{"compound": "tetragonal Ge₃Sn", "space_group": "P4̄m2, tetragonal", "method": "vdW-DF", "volume [Å³/atom]": 29.2}
{"compound": "orthorhombic HfZrTi₂O₈", "space_group": "C222, orthorhombic", "system": "uniaxial strain ∥ [001]: +1.6%", "method": "PBE", "remark": "doubtful", "hole mass (harmonic mean over directions) [m_e]": 2.541}
{"compound": "tetragonal Ba₂TiPbO₆", "space_group": "P4mm, tetragonal", "method": "r²SCAN", "remark": "doubtful", "hole mass (harmonic mean over directions) [m_e]": 1.181}
{"compound": "tetragonal LaZnPO", "space_group": "P4/nmm, tetragonal", "system": "ε_biax = -1% in the (100) plane", "method": "r²SCAN", "calculated smallest direct gap [eV]": 0.822, "measured": "unstrained LaZnPO (P4/nmm): band gap 1.5 eV (approximate)"}
{"compound": "monoclinic Cr₃Se₄", "space_group": "C2/m, monoclinic", "system": "in the Cr₃Te₄ lattice", "method": "HSE06", "net magnetic moment [μB/atom]": 1.43}
{"compound": "CoPtAl2", "space_group": "P4/mmm", "system": "+2% biaxial strain in the (001) plane, other dimensions held", "method": "PBE", "calculated band gap [eV]": 0.00}
{"compound": "orthorhombic PtPdGe₂", "space_group": "Pmn2₁, orthorhombic", "system": "uniaxial strain ∥ [100]: +2%", "method": "LDA", "calculated band gap [eV]": 0.00}
{"compound": "trigonal HfTiO₄", "space_group": "P3̄m1, trigonal", "method": "PBEsol", "hole mass (harmonic mean over directions) [m_e]": 1.385}
{"compound": "LaZrBr₂", "system": "two-dimensional (2D) nanosheet, biaxial strain ε_∥ = +2.4%", "method": "PBEsol", "remark": "doubtful", "work function [eV]": 4.29}
{"compound": "trigonal Sn₄ZrSe₁₀", "space_group": "P3̄m1, trigonal", "method": "LAK", "calculated band gap [eV]": 0.76}
{"compound": "CaSbI", "space_group": "Fmmm", "method": "LDA", "volume [Å³/atom]": 30.8}
{"compound": "Al2NP", "space_group": "R3m", "method": "PET-OMat-S (machine-learned potential)", "remark": "without LO-TO splitting", "highest zone-center phonon frequency [cm-1]": 632}